{"formula": "amorphous SiO2 film surface with an areal OH density of 4.1/nm²", "case": "reaction O-H* + MoO2Cl2 → O-MoO2Cl* + HCl at a full inhibitor layer of aniline (bound by aniline + OH* → C6H6N* + H2O; 3.4 per nm²), less one molecule per cell,, 1.45 nm² slab cell, gas phase at 10 Pa", "xc": "transition-state theory on optB88-vdW//r2SCAN+rVV10", "remark": "not checked against measurements; one patch of a glass that a learned potential made; the slab has a lower form; with estimated vibrations", "log10 of the net turnover frequency in s⁻¹ at 250 °C, neglecting competing reactions": -2.6, "log10 of the net turnover frequency in s⁻¹ at 400 °C, neglecting competing reactions": -2.1, "log10 of the net turnover frequency in s⁻¹ at 550 °C, neglecting competing reactions": -1.7}
{"formula": "amorphous HfO2 film surface with an areal OH density of 6.7/nm²", "case": "reaction O-H* + Hf(MeCp)2Me(OMe) → O-Hf(MeCp)2(OMe)* + CH4 (Hf(MeCp)2Me(OMe) = methoxo(methyl)bis(methylcyclopentadienyl)hafnium) at a full inhibitor layer of butanethiol (bound by BuSH + OH* → C4H9S* + H2O; 3.3 per nm²), 1.19 nm² slab cell, gas phase at 10 Pa", "xc": "transition-state theory on ωB97M-V//r2SCAN+rVV10", "remark": "not checked against measurements; a surface atom is drawn up, over an unknown barrier; an unconfirmed saddle; one patch of a glass that a learned potential made; the separated products may be too high; with estimated vibrations", "log10 of the net turnover frequency in s⁻¹ at 150 °C, neglecting competing reactions": -23.2, "log10 of the net turnover frequency in s⁻¹ at 250 °C, neglecting competing reactions": -19.7, "log10 of the net turnover frequency in s⁻¹ at 350 °C, neglecting competing reactions": -17.3}
{"formula": "non-crystalline Si3N4 with 4.3 surface NH2 and 4.3 surface NH per square nanometer", "case": "reaction Mo(cht)(CO)3 → Mo(cht)(CO)2* + CO (Mo(cht)(CO)3 = tricarbonyl(cycloheptatriene)molybdenum) at a full inhibitor layer of butanal (bound by butanal → C4H8O*; 0.9 per nm²), 1.16 nm² slab cell, gas phase at 10 Pa", "xc": "transition-state theory on rev-vdW-DF2//r2SCAN+rVV10", "remark": "not checked against measurements; an unconfirmed saddle; its edge-sharing tetrahedra may be unusually reactive; one patch of a glass that a learned potential made; the slab has a lower form; with estimated vibrations", "log10 of the net turnover frequency in s⁻¹ at 150 °C, neglecting competing reactions": -9.6, "log10 of the net turnover frequency in s⁻¹ at 250 °C, neglecting competing reactions": -8.1, "log10 of the net turnover frequency in s⁻¹ at 350 °C, neglecting competing reactions": -7.0}
{"formula": "clean TiN(100)", "case": "reaction [C4H7O]* + MoOCl4 → Cl* + [C4H7O]MoOCl3* at a full inhibitor layer of butanal (bound by butanal → C4H7O* + ½ H2; 5.6 per nm²), 1.78 nm² slab cell, gas phase at 10 Pa", "xc": "transition-state theory on optB88-vdW//r2SCAN+rVV10", "remark": "not checked against measurements; each molecule is taken to wait as the bound ion; no saddle was found; the adsorbed precursor is ionized, so this holds only at about one per cell; the product can fall back, so it assumes a further step that takes 1 s; the products lie above the transition state; with estimated vibrations", "log10 of the net turnover frequency in s⁻¹ at 250 °C, neglecting competing reactions": -10.2, "log10 of the net turnover frequency in s⁻¹ at 400 °C, neglecting competing reactions": -9.3, "log10 of the net turnover frequency in s⁻¹ at 550 °C, neglecting competing reactions": -10.3}
{"formula": "clean (110) surface of tungsten", "case": "reaction Hf(NMe2)4 → C8H23HfN4* + H* (by C-H scission; Hf(NMe2)4 = tetrakis(dimethylamido)hafnium) at a full inhibitor layer of isopropanol (bound by iPrOH → C3H7O* + ½ H2; 4.0 per nm²), 1.48 nm² slab cell, gas phase at 10 Pa", "xc": "transition-state theory on rev-vdW-DF2//r2SCAN+rVV10", "remark": "not checked against measurements; assumes that the H is carried off; other bonds change too; with estimated vibrations", "log10 of the net turnover frequency in s⁻¹ at 150 °C, neglecting competing reactions": -17.2, "log10 of the net turnover frequency in s⁻¹ at 250 °C, neglecting competing reactions": -15.3, "log10 of the net turnover frequency in s⁻¹ at 350 °C, neglecting competing reactions": -13.9}
{"formula": "bare Ru(0001)", "case": "reaction [C2H2N3]H* + Hf(NMe2)4 → [C2H2N3]Hf(NMe2)3* + HNMe2 (Hf(NMe2)4 = tetrakis(dimethylamido)hafnium) at a full inhibitor layer of 1,2,4-triazole (bound by triazole → C2H3N3*; 3.8 per nm²), 1.57 nm² cell, gas at 10 Pa", "xc": "transition-state theory on r2SCAN+rVV10", "remark": "not checked against measurements; with estimated vibrations", "log10 of the net turnover frequency in s⁻¹ at 150 °C, neglecting competing reactions": -5.5, "log10 of the net turnover frequency in s⁻¹ at 250 °C, neglecting competing reactions": -5.8, "log10 of the net turnover frequency in s⁻¹ at 350 °C, neglecting competing reactions": -5.9}
{"formula": "amorphous Al2O3 with 7.2 OH per nm²", "case": "reaction O-H* + SiH3Cl → O-SiH3* + HCl, 1.11 nm² cell, gas at 10 Pa", "xc": "transition-state theory on rev-vdW-DF2//r2SCAN+rVV10", "remark": "this method missed its lab check on sticking probabilities; a higher saddle may lie on the way; includes a surface proton's move; one patch of a glass that a learned potential made; other bonds change too; the saddle may be that of another motion; the slab has a lower form", "log10 of the net turnover frequency in s⁻¹ at 150 °C, neglecting competing reactions": 0.7, "log10 of the net turnover frequency in s⁻¹ at 250 °C, neglecting competing reactions": 0.5, "log10 of the net turnover frequency in s⁻¹ at 350 °C, neglecting competing reactions": 0.4, "log10 of the net turnover frequency in s⁻¹ at 450 °C, neglecting competing reactions": 0.3}
{"formula": "clean (111) surface of copper", "case": "reaction HfCp(NMe2)3 → C11H22HfN3* + H* (by C-H scission; HfCp(NMe2)3 = (cyclopentadienyl)tris(dimethylamido)hafnium) at a full inhibitor layer of hexafluoroacetylacetone (enol) (bound by Hhfac → C5HO2F6* + ½ H2; 2.7 per nm²), 1.48 nm² slab cell, gas phase at 10 Pa", "xc": "transition-state theory on r2SCAN+rVV10", "remark": "not checked against measurements; a product has no bond to the surface, and might desorb; an unconfirmed saddle; assumes that the H is carried off; the inhibitors move aside, over an unknown barrier; with estimated vibrations", "log10 of the net turnover frequency in s⁻¹ at 150 °C, neglecting competing reactions": -8.8, "log10 of the net turnover frequency in s⁻¹ at 250 °C, neglecting competing reactions": -7.6, "log10 of the net turnover frequency in s⁻¹ at 350 °C, neglecting competing reactions": -6.8}